First-principles data

Crystal, Symmetry, Functional, ΔE_f [eV/atom]
Ge3Sn8C, P3m1, MACE-MPA-0 (machine-learned potential), 0.28